Within MACE-MPA-0 (machine-learned potential), the (100) surface of SrFe2O3 (Cmmm) (7.7 Å film) is found to have a surface energy σ of 0.85 J m-2.
Within GGA-PBEsol, the (010) surface of Fe3Co (Cmmm) (7.9 Å film) is found to have a surface energy σ of 2.74 J m-2.
Within RPBE, Cu2HfP2(0001) (P-3m1) (6.1 Å thin film) (remark: doubtful: it includes the strain energy of another functional's geometry) is found to have a surface energy σ of 0.63 J m-2.
InGa2As3(100) (I-4m2) (8.3 Å thin film) was studied in RPBE (remark: doubtful: it includes the strain energy of another functional's geometry), where its surface energy σ equals 0.43 J m-2.
TiWO5(100) (Pmn21) (9.5 Å thin film) was studied in revPBE (remark: doubtful: it includes the strain energy of another functional's geometry), where its surface energy σ equals 0.58 J m-2.
Within GGA-PBE, the (11-20) face of greenockite (CdS) (6.2 Å thin film) (remark: doubtful: it includes the strain energy of another functional's geometry) is found to have a surface energy σ of 0.43 J m-2.
Within PW91, the (100) surface of LaAu2Si2 (I4/mmm) (4.4 Å film) (remark: doubtful: it includes the strain energy of another functional's geometry) is found to have a surface energy σ of 1.01 J m-2.
Within GGA-PBE, WMoC(010) (P21212) (5.2 Å thin film) is found to have a surface energy σ of 3.22 J m-2.
Within PW91, M'-YTaO4(010) (5.4 Å thin film) is found to have a surface energy σ of 0.63 J m-2.
Within MACE-MPA-0 (machine-learned potential), Heusler MnCo2Si(110) (3.9 Å thin film) is found to have a surface energy σ of 1.82 J m-2.
Within DFT-LDA, CoFe(11-20) (P-6m2) (7.4 Å thin film) (remark: doubtful: it includes the strain energy of another functional's geometry) is found to have a surface energy σ of 4.06 J m-2.
NiAs-type CrSb(11-20) (8.0 Å thin film) was studied in CHGNet 0.3.0 (machine-learned potential), where its surface energy σ equals 0.68 J m-2.
The (110) surface of Mn2ZnAl (P4/mmm) (3.8 Å film) was studied in GGA-PBEsol, where its surface energy σ equals 2.03 J m-2.
ordered ReSi0.5Ge0.5(100) (P21) (9.7 Å thin film) was studied in GGA-PBEsol (remark: doubtful: it includes the strain energy of another functional's geometry), where its surface energy σ equals 2.18 J m-2.
TiVGeSi3(100) (C2) (4.1 Å thin film) was studied in PET-MAD-S 1.6 (machine-learned potential), where its surface energy σ equals 1.58 J m-2.
The (001) surface of rock-salt HfC (Fm-3m) (20.9 Å film) was studied in PET-OMAD-S (machine-learned potential), where its surface energy σ equals 1.91 J m-2. In experiments on HfC (phase not stated), the mean surface energy is 1.825 J/m² (1773 K, multiphase equilibrium).
The (100) surface of TaNb3N4 (Imm2) (7.4 Å film) was studied in GGA-PBE (remark: doubtful: it includes the strain energy of another functional's geometry), where its surface energy σ equals 2.59 J m-2.
The (0001) surface of 4H-Au (P63/mmc) (4.8 Å film) was studied in GGA-PBE, where its surface energy σ equals 0.97 J m-2. Experimentally, Au (Fm-3m) has a mean surface energy of 1.39 J/m² (at the melting point).
Within PET-OMat-S (machine-learned potential), the (110) surface of Fe5Co2Ni3 (P2/m) (6.4 Å film) is found to have a surface energy σ of 2.46 J m-2.
Within DFT-LDA, ordered In0.5Ga0.5P(11-20) (P3m1) (6.0 Å thin film) (remark: doubtful: it includes the strain energy of another functional's geometry) is found to have a surface energy σ of 0.80 J m-2.
Within PET-OMat-S (machine-learned potential), ordered Ta0.5Nb0.5C(11-20) (P-6m2) (6.1 Å thin film) is found to have a surface energy σ of 2.27 J m-2.
The (010) surface of CoPtGeSi (Pmc21) (6.0 Å film) was studied in optB88-vdW (remark: doubtful: it includes the strain energy of another functional's geometry), where its surface energy σ equals 1.90 J m-2.
Within DFT-LDA, InSc2N3(010) (Immm) (9.1 Å thin film) (remark: doubtful: it includes the strain energy of another functional's geometry) is found to have a surface energy σ of 1.29 J m-2.
Ti5NbN6(100) (C2/m) (6.4 Å thin film) was studied in GGA-PBEsol, where its surface energy σ equals 1.51 J m-2.